DFT results

InCu3Zr4 (space group P4/mmm) by BEEF-vdW => average volume per atom 18.8 Å³ per atom
CuNiIr (space group I4mm) by r2SCAN meta-GGA => average volume per atom 12.2 Å³ per atom
Ni7Mn (space group Fm-3m), (001) plane strained biaxially by -1.5% by DFT (PBEsol) => average volume per atom 10.5 Å³ per atom
RbAsS2 (space group Cc), (010) plane strained biaxially by -1% by r2SCAN meta-GGA => average volume per atom 31.8 Å³ per atom